{"formula": "AlHf₄N₃", "sg": "P6₃/mmc, No. 194", "xc": "DFT (PBE)", "density of states within about 0.4 eV of the Fermi level [states/eV per atom]": 0.241}
{"formula": "Hf2Te3S3", "case": "Se substituting for S (next to 2 Hf and 2 Te) in a sheet, 16.7% Se", "xc": "DFT (r2SCAN)", "remark": "doubtful: this method may have relaxed the cell to another structure than the given one", "density of states within about 0.4 eV of the Fermi level [states/eV per atom]": 0.157}
{"formula": "CdSiCTe", "sg": "P3m1, No. 156", "case": "gallium incorporated on the silicon sublattice (Ga_Si), 1 in 9", "xc": "DFT (PBEsol)", "density of states within about 0.4 eV of the Fermi level [states/eV per atom]": 0.252}
{"formula": "L12 AgAu3", "sg": "Pm-3m", "xc": "DFT (PBE)", "density of states within about 0.4 eV of the Fermi level [states/eV per atom]": 0.285, "shear modulus (Hill average) [GPa]": 23.42, "Young's modulus (Hill average) [GPa]": 66.19, "energy of mixing from Au and Ag in the Fm-3m structure [meV/atom]": -46.38}
{"formula": "ordered HfS₁.₅Te₀.₅", "sg": "P3m1, No. 156", "case": "neutral oxygen interstitial defect (Oᵢ), 24-atom cell", "xc": "DFT (LDA)", "remark": "doubtful: the average over energy may be far from the value at the Fermi level itself, and can even change the other way", "density of states within about 0.4 eV of the Fermi level [states/eV per atom]": 0.184}
{"formula": "theta-TaN", "sg": "P-6m2", "case": "neutral Ta vacancy, 36-atom cell", "xc": "DFT (PBE)", "density of states within about 0.4 eV of the Fermi level [states/eV per atom]": 0.198}
{"formula": "ordered Hf₀.₇₅Zr₀.₂₅N", "sg": "Pmmm, No. 47", "case": "carbon incorporated on the nitrogen sublattice (C_N) (site 1 of 3), 6.25% C", "xc": "DFT (PBEsol)", "density of states within about 0.4 eV of the Fermi level [states/eV per atom]": 0.288}
{"formula": "InAl3C3", "sg": "P-6m2", "case": "neutral Al-on-In antisite, 28-atom cell", "xc": "LAK", "density of states within about 0.4 eV of the Fermi level [states/eV per atom]": 0.140}
{"formula": "W4GeSi7", "sg": "Amm2", "case": "In substituting for Si (site 1 of 5), 1 in 21", "xc": "optB88-vdW", "density of states within about 0.4 eV of the Fermi level [states/eV per atom]": 0.194}
{"formula": "AgCo", "sg": "R3̄m, No. 166", "xc": "DFT (PBEsol)", "density of states within about 0.4 eV of the Fermi level [states/eV per atom]": 1.138, "spin polarisation near the Fermi level [%]": -72.53, "largest spin moment on one atom [μB]": 1.714}
{"formula": "Nb3In", "sg": "Pm-3n", "xc": "MS2", "density of states within about 0.4 eV of the Fermi level [states/eV per atom]": 1.303}
{"formula": "TaSi₄C₅", "sg": "P3m1, No. 156", "case": "neutral carbon-on-silicon antisite defect (C_Si) (site 3 of 4), 40-atom cell", "xc": "DFT (r2SCAN)", "density of states within about 0.4 eV of the Fermi level [states/eV per atom]": 0.169}
{"formula": "Nb₃HfO₈", "sg": "Pmmm, No. 47", "xc": "DFT (PBEsol)", "density of states within about 0.4 eV of the Fermi level [states/eV per atom]": 0.446}
{"formula": "TaSiC₂", "sg": "P6₃mc, No. 186", "xc": "DFT (PBE)", "density of states within about 0.4 eV of the Fermi level [states/eV per atom]": 0.357}
{"formula": "AlNbTiC", "sg": "P6̄m2, No. 187", "xc": "rev-vdW-DF2", "density of states within about 0.4 eV of the Fermi level [states/eV per atom]": 0.345}
{"formula": "Ag₄SrSb₂", "sg": "R3̄m, No. 166", "xc": "r2SCAN+D3(BJ)", "density of states within about 0.4 eV of the Fermi level [states/eV per atom]": 0.134}